ωB97M-V//ωB97X-D3(BJ) gives gaseous Pd(OH)2 (name: dihydroxopalladium) a Pd(4d) character of the attached electron's orbital at the anion's equilibrium geometry of 55 %, an O(2p) character of the attached electron's orbital at the anion's equilibrium geometry of 17 %, a Pd(5s) character of the attached electron's orbital at the anion's equilibrium geometry of 14 %, a contribution from outside the free atoms' occupied shells to the extra electron's orbital in the optimised anion of 13 % and an excess-electron orbital RMS radius (optimised anion) of 1.5 Å.

ωB97M-V//ωB97X-D3(BJ) gives gaseous PdCpF (name: (cyclopentadienyl)fluoropalladium) a Pd(4d) character of the attached electron's orbital at the anion's equilibrium geometry of 52 %, a C(2p) character of the attached electron's orbital at the anion's equilibrium geometry of 34 %, a F(2p) character of the attached electron's orbital at the anion's equilibrium geometry of 5 %, a contribution from outside the free atoms' occupied shells to the extra electron's orbital in the optimised anion of 4 % and an excess-electron orbital RMS radius (optimised anion) of 1.8 Å.